Ba3Cr2MoO9 [P63/mmc, no. 194] by r2SCAN+U → largest atomic magnetic moment 2.30 μ_B, Js 0.00 T, energy gain of the FM state over the most stable alternative spin configuration -68 meV per magnetic atom